DFT results

Calculations on CH3C(O)NCH(ads) → CH3C(O)NC(ads) + H(ads) on the Ru(10-15) surface with RPBE//rev-vdW-DF2 (remark: not checked against measurements) yield a reaction energy (each species adsorbed separately) of -0.31 eV.